Computed values

SnGeSe2 (Pmc21), sheet, 2 layers by SCAN -> conduction-band effective mass 0.36 m_e
InAlB4N6 (Cm) by PBE -> conduction-band effective mass 0.52 m_e
ordered AuBr0.5Cl0.5 (I-4m2) by LDA -> conduction-band effective mass 0.12 m_e
ordered GeS0.5Se0.5 (P2_1/m), 2D slab, 1-layer slab by GLLB-SC -> conduction-band effective mass 0.29 m_e
ordered Sn0.0625Ge0.0625Si0.875 (Amm2) by r2SCAN -> conduction-band effective mass 0.28 m_e
ZnSr2TeO6 (Fm-3m) by PBEsol -> conduction-band effective mass 0.24 m_e
Sb8Se6Te3S3, 2D slab by LDA -> conduction-band effective mass 0.28 m_e
As2Se3 (C2/m) by GLLB-SC -> conduction-band effective mass 0.22 m_e; vs expt.: As2Se3 (phase not stated): electron mass = 0.36 m_e
yttrium scandium tantalum oxide (YScTa2O8) (P2) by PBEsol (remark: doubtful) -> conduction-band effective mass 1.74 m_e
SnPtSeS3, sheet by LDA -> conduction-band effective mass 0.56 m_e
cubic perovskite SnSrO3 by PBEsol -> conduction-band effective mass 0.20 m_e
WSSe (P-3m1), 2D slab, 1-layer slab by PBE+D3(BJ) (remark: doubtful) -> conduction-band effective mass 0.69 m_e
Al8P4SbAs3 (R3m) by PBE -> conduction-band effective mass 0.28 m_e
NaKSb2O6 (R3) by PBE -> conduction-band effective mass 0.42 m_e
thallium oxide (Tl4O3) (P2_1/m), 2D slab, layer count 2 by LDA -> conduction-band effective mass 0.32 m_e
SnCd4SiO8 (P2/m) by PBEsol -> conduction-band effective mass 0.16 m_e
YNbO4 (P2/c) by PBE -> conduction-band effective mass 1.87 m_e
ZrHf3Se5S3, 2D slab by r2SCAN -> conduction-band effective mass 0.37 m_e
CdSrSbF (P4/nmm) by GLLB-SC -> conduction-band effective mass 0.21 m_e
ZrZn2Cu4GeS8 (Amm2) by PBE -> conduction-band effective mass 0.19 m_e
Ge2CO2 (I-4m2), 2D slab, layer count 3 by SCAN -> conduction-band effective mass 0.30 m_e
BiSbSe2Te (C2/m), 2D slab, layer count 2 by PBE+D3(BJ) -> conduction-band effective mass 0.10 m_e
yttrium scandium aluminum nitride (YScAl3N5) (Imm2) by PBEsol -> conduction-band effective mass 0.36 m_e
CaFCl (P3m1) by rVV10 -> conduction-band effective mass 1.26 m_e
r-BN, 2D slab, layer count 2 by LDA (VWN) -> conduction-band effective mass 0.50 m_e
Cd3HgSTe3 (R3m) by PBEsol (remark: doubtful: the gap is so narrow that the bands may be inverted) -> conduction-band effective mass 0.03 m_e
ScInGa2O6 (P-3m1) by PBEsol -> conduction-band effective mass 0.30 m_e
yttrium scandium indium nitride (YScInN3) (Pmmm) by LDA -> conduction-band effective mass 0.26 m_e
yttrium indium aluminum oxide (YInAl2O6) (R32) by PBEsol -> conduction-band effective mass 0.35 m_e
Ga2In3Al3P6As2 (P1) by r2SCAN+rVV10 -> conduction-band effective mass 0.20 m_e
SnPtS4 (C2/m) by rSCAN -> conduction-band effective mass 0.40 m_e
barium strontium hafnium oxide (BaSrHf2O6) (Imm2) by PBE -> conduction-band effective mass 0.59 m_e